{"formula": "substrate-free HfO2 film 5 cation layers thick, cut parallel to the (101) plane of the tetragonal P42/nmc crystal", "case": "3.6 × 3.6 × 5.2 Å cell setting, +3% equibiaxial strain, adsorbate-free, no symmetry breaking allowed", "xc": "r2SCAN on r2SCAN+rVV10 geometries", "remark": "not checked against measurements; keeps its phase only while its symmetry is held", "surface formation energy (mean of both faces, relative to the equally strained crystal) [J m⁻²]": 1.54, "E_rel (ref. bulk m-phase, P21/c, at zero strain) [meV per cation]": 635.5, "magnitude of the vacuum-level step across the film [eV]": 0.00}
{"formula": "Pca2_1 ZrO2 (101) slab in vacuum (6 cation layers)", "case": "polarization along c, per 37 Å² cell: 3 H2O on each side, 1 H⁺ removed from the positive side and added to the negative side", "xc": "LDA on r2SCAN+rVV10 geometries", "remark": "not checked against measurements", "surface formation energy (mean of both faces, relative to the crystal and free H2O at 0 K) [J m⁻²]": -0.45, "relative energy ΔE taking the bulk m-phase (P21/c) and isolated H2O at 0 K as zero [meV per cation]": -132.7, "parent-crystal ΔE vs. bulk monoclinic (P21/c) [meV per cation]": 40.1, "E_ads(H2O) per cell vs. the bare slab (negative = favourable) [eV]": -10.965}